Computed values

monoclinic HfO2 (P21/c), C on O's site next to Sn on Hf's site, charge -1, spin 1/2, on the O site with 4 Hf at a mean 2.20 Å, about C1 symmetry, nucleus: Hf with 6 O at 2.06 to 2.27 Å and 1 C at 2.28 Å, 2.28 Å from the atom with the most spin
functional: DD-PBE0 on HSE06 geometries
remark: this charge is never the stable one
spin density integrated over the atom's Voronoi cell: -0.001 electrons

4H-SiC (P63mc), Cd on Si's site, 4H polytype, charge 0, spin 1, on the hexagonal site of Si, about Cs symmetry, nucleus: Si with 4 C at 1.83 to 1.90 Å, 1.83 Å from the atom with the most spin, mean of 2 alike
functional: PBEsol on HSE06 geometries
spin density integrated over the atom's Voronoi cell: 0.005 electrons